Simulation summary

* amorphous Si3N4 surface carrying 4.3 × 10¹⁴ NH2/cm² and 4.3 × 10¹⁴ NH/cm², band of the rock of CH3 bonded to N (mixed with the antisymmetric deformation of CH3 bonded to N; the highest in wavenumber of 4 such; 2 modes per cell) at the reacting site after the step N-H* + Hf(NMe2)4 → N-Hf(NMe2)3* + HNMe2, supercell cross-section 1.2 nm²: rev-vdW-DF2 (remark: not checked against measurements; one small patch, and a learned potential made the glass; the product may have lower forms) infrared intensity per cell for polarization perpendicular to the surface 20 km/mol
* hydroxylated α-cristobalite SiO2(101) (single silanols, 4.9 OH/nm²), band of the bend of OH bonded to Si (mixed with the Si-O stretch of OH bonded to Si; motion of the slab's own bonds; the higher in wavenumber of 2 such; 2 modes per cell) at the reacting site before the step O-SiMe3* + SiCl4 → O-SiCl3* + SiMe3Cl (earlier: SiMe3(NMe2) binds at O-H and loses NMe2 as HNMe2), supercell cross-section 1.6 nm²: HSE06-D3(BJ) (remark: not checked against measurements) infrared intensity per cell for polarization perpendicular to the surface 17 km/mol